First-principles data

1. amorphous 1:2:1 indium-gallium-zinc oxide, Zn atom (bonded to 4 O; to 5 O without the defect; 3.36 Å from the defect) at an O vacancy (charge 0; the missing O was bonded to 1 In and 2 Ga; nearest metals In at 1.6 Å, Ga at 1.7 Å, Ga at 2.9 Å, In at 3.1 Å and Zn at 3.4 Å): r²SCAN (remark: not checked against measurements; a learned potential made the glass; includes a lasting rearrangement of the glass; with the core hole its sign may differ) initial-state Zn 1s core-level binding energy shift relative to the Zn average in the defect-free film 0.39 eV, initial-state chemical shift of the Zn 1s XPS binding energy from the same atom's defect-free value 0.38 eV